Within DFT (r2SCAN), the (001) facet of rubidium lanthanum selenide RbLaSe4 (P4/nbm) (remark: may be polar) is found to have a surface energy of 0.7 J/m^2.

Within DFT (r2SCAN), the (210) facet of cadmium zinc sulfide CdZn3S4 (P-43m) is found to have a surface energy of 0.7 J/m^2.

Within r2SCAN+rVV10, the (001) facet of MgCu2SiTe4 (I-42m) is found to have a surface energy of 0.5 J/m^2.

Within DFT (r2SCAN), the (101) facet of Ti2BN (Cmcm) is found to have a surface energy of 2.1 J/m^2.

Within DFT (r2SCAN), the (11-23) facet of LuCu4In intermetallic (P6_3mc) is found to have a surface energy of 1.6 J/m^2.

Within r2SCAN+rVV10, the (110) facet of SnS2O6F2 (P2_1/c) is found to have a surface energy of 0.3 J/m^2.

Within r2SCAN+rVV10, the (120) facet of wurtz-stannite GaCd2AgS4 is found to have a surface energy of 0.5 J/m^2.

The (102) facet of magnesium cadmium selenide MgCd3Se4 (I-42m) was studied in DFT (r2SCAN), where its surface energy equals 0.4 J/m^2.